First-principles data

| compound | space group | theory | remark | total magnetic moment per atom [Bohr magnetons per atom] |
|---|---|---|---|---|
| hexagonal BaCuP | P6_3/mmc, hexagonal | DFT (r2SCAN) | - | 0.00 |
| Pt6In4B | R-3m | DFT (r2SCAN) | - | 0.00 |
| trigonal Bi2Br3Cl3 | P3, trigonal | HSE06+D3 | - | 0.00 |
| orthorhombic BaSrAl6 | Pmm2, orthorhombic | DFT (r2SCAN) | - | 0.00 |
| MgIrGe | Pnma | DFT (PBEsol) | - | 0.00 |
| tetragonal RhCu2Be2 | P4/mmm, tetragonal | DFT (r2SCAN) | - | 0.00 |
| cubic Hf2TcPd | Fm-3m, cubic | r2SCAN+rVV10 | - | 0.00 |
| monoclinic TaS2I2 | C2/m, monoclinic | HSE06+D3 | - | 0.00 |
| tetragonal Lu3Y2Pt2Sn | I-42m, tetragonal | DFT (r2SCAN) | - | 0.04 |
| orthorhombic Pr3Pd6Ga2 | Immm, orthorhombic | DFT (r2SCAN) | 4f moments left out | 0.00 |
| trigonal CsPa2As3 | P-3m1, trigonal | DFT (PBE) | - | 0.00 |
| tetragonal Sr2FeTiO6 | P4/mmm, tetragonal | r2SCAN+U | - | 0.40 |
| trigonal Na2BaTe2 | P-3m1, trigonal | r2SCAN+rVV10 | - | 0.00 |
| rhombohedral Ba2MgB6O12 | R-3, rhombohedral | r2SCAN+rVV10 | - | 0.00 |
| monoclinic CdW2S7 | C2, monoclinic | r2SCAN+rVV10 | - | 0.00 |
| monoclinic SrSm2S2F4 | C2/m, monoclinic | DFT (PBEsol) | 4f moments left out | 0.00 |
| hexagonal Pr2ThCo4I | P-6m2, hexagonal | DFT (PBEsol) | 4f moments left out | 0.00 |
| cubic TlBa2TaO6 | Fm-3m, cubic | r2SCAN+rVV10 | - | 0.00 |
| hexagonal KPt2 | P6/mmm, hexagonal | DFT (PBE) | - | 0.28 |
| rhombohedral RbSb(BO3)2 | R-3, rhombohedral | DFT (r2SCAN) | - | 0.00 |
| cubic V2ReTc | Fm-3m, cubic | r2SCAN+rVV10 | - | 0.00 |
| YCI | C2/m | r2SCAN+rVV10 | - | 0.00 |
| cubic Li2PdSb | Fm-3m, cubic | DFT (r2SCAN) | - | 0.00 |
| tetragonal Ir2GaB2 | I4/mmm, tetragonal | DFT (PBE) | - | 0.00 |